Simulation summary

- Si, doped with 10^19.55 cm⁻³ Ga, grown at 1200 °C: VASP (PBEsol with hybrid band edges) log10 of the holes per cm³ 19.55, acceptor level 0.0431 eV, log10 of the solubility per cm³ 20.04, supersaturation -0.263 eV
- xenotime-type dysprosium arsenate: HSE06 (remark: 4f levels left out) calculated least direct gap 6.08 eV
- ordered SrBr<sub>1.5</sub>Cl<sub>0.5</sub> [Pn-3m]: r²SCAN+rVV10 formation energy -2.52 eV/atom
- (10-10)-oriented YRu<sub>3</sub>B<sub>2</sub> surface [P6/mmm]: r2SCAN surface energy 2.35 J/m2
- (100)-oriented Au<sub>3</sub>InBi surface [P2<sub>1</sub>/c]: r²SCAN+rVV10 surface energy 0.41 J/m2
- YMgSi<sub>4</sub>N<sub>7</sub> [P6<sub>3</sub>]: PBEsol density 3.70 g/cm³
- ordered Na<sub>0.25</sub>Li<sub>0.75</sub>H [Pm-3m]: r2SCAN static permittivity that screens a point charge 21.9
- CaIn<sub>2</sub>S<sub>4</sub> (calcium indium sulfide) [P-3m1]: r²SCAN+rVV10 formation energy -1.21 eV/atom
- Cd<sub>3</sub>PCl<sub>3</sub> [Pm-3m]: HSE06 calculated band gap 0.59 eV [measured: Cd3PCl3 (phase not stated): optical gap 2.7 eV (UV-visible absorption)]
- Tm<sub>3</sub>Ni<sub>2</sub>In<sub>4</sub> [P-6]: r2SCAN density 9.59 g/cm³, energy above competing phases -35 meV/atom, states at Fermi level 0.31 per eV per atom
- (112)-oriented SrAu<sub>2</sub>Ge<sub>2</sub> surface [I4/mmm]: PBE work function 4.01 eV
- La<sub>2</sub>RhCuPb [Pmc2<sub>1</sub>]: r2SCAN magnetic moment 0.00 μB/atom
- BaCu<sub>4</sub>Se<sub>3</sub> [Cmcm], element: Cu, temperature: 600, vacancies: 0: PET-MAD, by classical dynamics log10 of Cu's tracer diffusion coefficient (or its upper limit) at 600 K in the perfect crystal, in dynamics under a universal potential -5.56 cm²/s, activation energy of Cu's diffusion in the perfect crystal, in dynamics under a universal potential 0.25 eV
- Si: silicon with 2 P added and 1 Si removed, structure d5fa45: our DFT code (PBEsol) energy from the start 0.19 eV
- PbZrMo<sub>2</sub>S<sub>6</sub> [P6<sub>3</sub>/mcm]: r2SCAN density 5.30 g/cm³, energy above competing phases 23 meV/atom, cohesive energy 4.85 eV/atom
- KCuS [Pnma]: r2SCAN magnetic moment 0.00 μB/atom
- Ba<sub>2</sub>Ni<sub>2</sub>CuN<sub>2</sub> [Cmce]: r2SCAN calculated band gap 0.00 eV
- Li<sub>2</sub>PtF<sub>6</sub> (lithium hexafluoroplatinate(IV)) [P-31m]: r2SCAN magnetic moment 0.00 μB/atom
- Pd<sub>2</sub>Pt<sub>5</sub>Rh<sub>2</sub>Te<sub>8</sub> [Cm]: r²SCAN+rVV10 formation energy -0.32 eV/atom
- (131)-oriented PrNiH<sub>3</sub> surface [Cmcm]: r2SCAN work function 2.98 eV
- 1T-Nb<sub>2</sub>CS<sub>2</sub>: r²SCAN+rVV10 formation energy -1.05 eV/atom
- GaAs, doped with 10^18.02 cm⁻³ Be, grown at 800 °C with anion share 0.15: HSE (33% exact exchange) defect energies in mass action log10 of the holes per cm³ 17.98, log10 of the solubility per cm³ 19.14, supersaturation -0.480 eV
- K5AlS4 [I222]: r2SCAN volume 31.8 Å³/atom
- CaAl<sub>2</sub>O<sub>4</sub> (monocalcium aluminate) [P2<sub>1</sub>/m]: r2SCAN formation energy -3.31 eV/atom [measured: CaAl2O4 (P21/c): formation enthalpy -2326.3 kJ/mol, or -3.4444 eV/atom (298.15 K)]